Simulation summary

crystal & system & method & remark & most stable charge state for EF at the valence band maximum of monolayer MoS2 [e] & energetically most favourable defect charge with the Fermi level at the CB edge of a single MoS2 layer [e] \\
\hline
V_S with NH added near the interface between amorphous HfO2 and monolayer MoS2 & defect depth 1.5 Å from interface 1, host monolayer MoS2 & TASK & one site in one model; shallow levels aren't counted; the passivant doesn't stay bonded at the defect; includes a wider rearrangement of the stack & 2 & 0.00 \\